{"formula": "3C-SiC", "sg": "F-43m", "case": "interstitial N, 3C polytype, charge 0, spin 1/2, about C2v symmetry, nucleus: N with 1 C at 1.38 Å and 2 Si at 1.70 Å, part of the defect, 1.38 Å from the atom with the most spin", "xc": "HSE06", "¹⁴N principal hyperfine coupling constant (smallest in magnitude) [MHz]": 6.25, "nitrogen-14 hyperfine interaction tensor eigenvalue with the middle absolute value [MHz]": -6.56, "¹⁴N hyperfine A-tensor eigenvalue with the largest absolute value [MHz]": -6.91, "part of the ¹⁴N hyperfine constant a_iso due to core-electron spin polarization [MHz]": -3.43}
{"formula": "Se + Te system (two neutral atoms in free space)", "case": "collision treated classically, repulsive wall only, lowest state found, as a function of relative translational energy", "xc": "scalar-relativistic CCSD(T)", "remark": "not checked against measurements", "transport cross-section σtr at E = 100 eV [Å²]": 5.04, "transport cross-section σtr at E = 300 eV [Å²]": 3.15}
{"formula": "gas-phase dissociation Sn(OtBu)2 → Sn(OtBu) + OtBu", "xc": "r2SCAN-D4//ωB97X-D3(BJ)", "remark": "not checked against measurements", "0 K bond dissociation energy [eV]": 3.43}
{"formula": "a-InGaZnO4 cooled at a rate of 270 × 10¹² K/s", "case": "metal with a share of the trapped electrons at interstitial H (charge -1; with two electrons trapped on metals)", "xc": "r2SCAN", "remark": "such values missed their lab check; a learned potential made the glass; most sites may ionize in a larger cell; some sites include a lasting rearrangement of the glass; most sites are probably less stable than at charge +1", "absolute ⁶⁷Zn C_Q (mean of 7 sites where that metal is Zn) [MHz]": 21.2, "smallest absolute ⁶⁷Zn quadrupole coupling constant C_Q among 7 sites occupied by Zn [MHz]": 10.4, "largest absolute ⁶⁷Zn quadrupole coupling constant C_Q among 7 sites occupied by Zn [MHz]": 29.0, "standard deviation (1σ) of the magnitude of the ⁶⁷Zn quadrupolar coupling constant C_Q over 7 Zn sites [MHz]": 6.2}
{"formula": "bare W(110) surface", "case": "reaction HfCl4 → HfCl3* + Cl* at a full inhibitor layer of ethanethiol (bound by EtSH → C2H5S* + ½ H2; 6.1 per nm²), lateral cell area: 1.48 nm²", "xc": "optB88-vdW//r2SCAN+rVV10", "remark": "not checked against measurements; a product has no bond to the surface, and might desorb; other bonds change too; the inhibitors move aside, over an unknown barrier", "reaction energy from the separated reactants to the adsorbed products [eV]": -0.99}
{"formula": "interstitial O in amorphous In-Ga oxide (In:Ga = 3:1)", "case": "at a site where it rests at charge 0 as a peroxide ion, with O bonded to In at 2.12 Å, In at 2.24 Å, and O bonded to In at 2.20 Å, In at 2.28 Å, Fermi level at the conduction band minimum, against ½O2", "xc": "DD-PBE0", "remark": "a learned potential made the glass; not checked against measurements, and a related check on crystals missed; a single hole may be bound too weakly; one site in one model", "ΔEf (charge -1) [eV]": 0.56}
{"formula": "interstitial O in amorphous Ga2O3", "case": "charge -1, with O bonded to Ga at 1.84 Å, Ga at 1.86 Å", "xc": "r2SCAN", "remark": "a learned potential made the glass", "Bader effective charge of that O [e]": -1.01}
{"formula": "polar orthorhombic HfO2 (space group 29) with cation-site Be at 3.12% and compensating O vacancies on 1.56% of the O sublattice", "case": "(111) film, +2% biaxial strain, Hf31BeO63 SQS cell, single domain, axis 1 = long axis, axis 3 ∥ P (fluorite reference)", "xc": "r2SCAN", "remark": "not checked against measurements", "elastic stiffness C11 [GPa]": 255, "elastic stiffness C22 [GPa]": 368, "elastic stiffness C33 [GPa]": 368, "elastic stiffness C23 [GPa]": 107, "elastic stiffness C13 [GPa]": 63, "elastic stiffness C12 [GPa]": 90}